Computed values

Zr4Se7S (space group Cm) by optB88-vdW (remark: doubtful: it includes the strain energy of another functional's geometry) -> ZrS2–ZrSe2 mixing energy (P63mc endmembers as reference) 1.078 meV/atom
Zr4Se3S5 (space group Cm) by optB88-vdW (remark: doubtful: it includes the strain energy of another functional's geometry) -> ZrS2–ZrSe2 mixing energy (P63mc endmembers as reference) 2.672 meV/atom